DFT results

Crystal  System  Functional  Result
the gas-phase abstraction Cu(P(CH3)3)Cp + CH3 → Cu(P(CH2)(CH3)2)Cp + CH4  -  ωB97X-D3(BJ)  Hirshfeld charge on the Cu in the first product 0.28 e; C-H distance (new bond in the second product) 1.10 Å; C-H Mayer bond order (new bond in the second product) 1.00; Hirshfeld charge on the C in the second product -0.17 e
abstraction reaction Cl + Cu(acac)2 → HCl + Cu(CH₃C(O)CHC(CH₂)O)(acac) (gas phase)  acac: acetylacetonate  ωB97X-D3(BJ)  Hirshfeld charge on the Cu in the first product 0.65 e; Cl-H distance (new bond in the second product) 1.28 Å; Cl-H Mayer bond order (new bond in the second product) 0.99; Hirshfeld charge on the Cl in the second product -0.13 e